Computed values

With r²SCAN+rVV10, we obtain for CuMg8Cd16Zn7Se32 in C2, No. 5 a rigidity modulus of 16 GPa and a tensile modulus of 45 GPa.